Computed values

cubic Mo in Im-3m, kink in the [1-11]-directed step bounding the (110) terrace, unreconstructed, from the vicinal (17 14 -5) and (15 10 -3) surfaces with kinks 11.7 and 9.9 Å apart and terraces 9.1 and 8.7 Å wide, mean of its two sorts of kink | PBEsol (remark: the same calculation in r2SCAN+rVV10 missed its lab check) | energy cost of forming a single kink 308 meV | estimated mean separation of thermally excited kinks (25 °C, independent-kink approximation) 21000 nm | estimated mean separation of thermally excited kinks (200 °C, independent-kink approximation) 260 nm | estimated mean separation of thermally excited kinks (400 °C, independent-kink approximation) 27 nm
Cu in Fm-3m, kink in the B step (close-packed, with a triangular microfacet) on the (111) surface, unreconstructed, from the vicinal (17 19 9) surface with kinks 11.4 Å apart and terraces 7.3 Å wide | LDA on rescaled PBEsol geometries (remark: the same calculation in r2SCAN+rVV10 missed its lab check; not converged with the slab's thickness or the k-mesh) | energy cost of forming a single kink 159 meV | estimated mean separation of thermally excited kinks (25 °C, independent-kink approximation) 62 nm | estimated mean separation of thermally excited kinks (200 °C, independent-kink approximation) 6.5 nm | estimated mean separation of thermally excited kinks (400 °C, independent-kink approximation) 2.2 nm